PBEsol predicts that antipolar orthorhombic (Pbca) ZrO2 with Sc on 6.25% of the cation sites and compensating vacancies on 1.56% of the O sites (clamped to the polar phase's (111) plane at -3% biaxial strain, in its own lowest orientation, one quasi-random Zr30Sc2O63 cell) (remark: not checked against measurements) has a calculated electronic band gap (counting any defect levels) of 3.33 eV. LC-ωPBE-D3(BJ)/SMD//B3LYP-D4 predicts that the aqueous oxidation of the Si-H bond of SiH(SiH3)2-H (a cluster model of silicon) by H2O2 with HF (3 further explicit waters, etchant at 1 mol/L, its parts already together, one-step oxidation) (remark: this method missed its lab check) has a Gibbs free energy of association of the separated reactants into the reactant complex at 25 °C of 24.7 kJ/mol, a ΔG(separated reactants → TS) at 25 °C with Si–O/H–O forming, Si–H/O–O breaking and 2 H transferring of 187.3 kJ/mol and a Gibbs free energy of the product complex relative to the separated reactants at 25 °C of -389.5 kJ/mol. r2SCAN gives cubic RuAl (space group Pm-3m, no. 221) (in shear on (112) along [-1-11], other stresses relaxed) (remark: past the first instability in r2SCAN) a ΔV/V_0 at shear strain γ = 24.5% of 2.1 %, a ΔV/V_0 at shear strain γ = 25.4% of 2.2 %, a ΔV/V_0 at shear strain γ = 26.2% of 2.4 % and a ΔV/V_0 at shear strain γ = 28% of 2.6 %. rev-vdW-DF2 predicts that (benzene)(1,3-cyclohexadiene)ruthenium adsorbed on bare Ru(0001) (coverage 0.99 per nm², intact) (remark: the same calculation in r2SCAN+rVV10 missed its lab check; partly dissociated, with a bond stretched by over 18%; at best metastable, as a reacted form is lower in r2SCAN+rVV10) has an adsorption energy E_ads (negative = exothermic) of -2.27 eV. rev-vdW-DF2 gives the reaction cyclo[C(CHC)CHCHCHCHCH]* + O* → cyclo[C(CC)CHCHCHCHCH]* + OH* on Mo(111) (remark: not checked against measurements) a reaction energy at infinite separation of the adsorbed species of 0.50 eV. CCSD(T)//PBE0-D3(BJ) gives the gas-phase reaction FeCp2 + NH3 → FeCp(NH2) + CpH (remark: not checked against measurements; a large T1 diagnostic) an enthalpy change of the reaction at 298 K of 227.6 kJ/mol. r2SCAN gives cubic TiRh3 (space group Pm-3m, no. 221) a lattice parameter a of 3.821 angstrom. As measured, TiRh3 (Pm-3m) has a = 3.823 Å (73 to 80 at% Rh, annealed 1500 C). LAK on r2SCAN geometries predicts that a Zn atom (bonded to 4 O; 2.53 Å from the defect) at interstitial H (charge -1; as a hydroxyl; nearest metals Zn at 2.3 Å, Zn at 2.5 Å, Zn at 2.6 Å, In at 2.7 Å and Ga at 3.3 Å) in amorphous InGaZnO4 (remark: such values missed their lab check; a learned potential made the glass; it may ionize in a larger cell; metals trap two of the electrons, and in HSE06 such forms are almost never as stable as charge +1) has a ⁶⁷Zn quadrupole coupling constant (C_Q) of -15.1 MHz. PBEsol ΔSCF on r2SCAN+rVV10 geometries gives a C atom (bonded to 3 H and Al; 0.3 Å below the adsorbate-free surface's top heavy atom) of intact adsorbed AlMe2(OiPr) on amorphous HfO2 bearing 6.7 OH groups per square nanometer (coverage 0.84 per nm²) (remark: not checked against measurements; one small patch, and a learned potential made the glass) a C 1s core-level shift (CLS) referenced to C coordinated by 3 H and Al in the free Al(CH3)2(OiPr) molecule of -2.39 eV. harmonic transition-state theory on optB88-vdW//rev-vdW-DF2 gives the decomposition of surface-bound IrH(CO) to surface-bound Ir(CO) and hydrogen adatom on Ir(111) (remark: the same calculation in rev-vdW-DF2 missed its lab check on barriers) a base-10 logarithm of the forward reaction rate constant in s⁻¹ at 200 °C of 10.5, a base-10 logarithm of the forward reaction rate constant in s⁻¹ at 300 °C of 11.0, a base-10 logarithm of the forward reaction rate constant in s⁻¹ at 400 °C of 11.4 and a log10(k_rev/s⁻¹) at 300 °C, per site at unit coverages of 11.8. RPBE gives fcc Ag (remark: not checked against measurements) a Fermi surface area (both spin channels included) of 34.3 Å⁻², an average Fermi velocity of 14.2 ×10⁵ m/s and an electronic density of states at the Fermi energy, N(E_F) of 0.285 states/(eV atom). r2SCAN-D4//PBE0-D3(BJ) gives the gas-phase reaction In(vinyl)3 → InH(vinyl)2 + C2H2 (remark: not checked against measurements) an enthalpy change of the reaction at 298 K of 164.4 kJ/mol.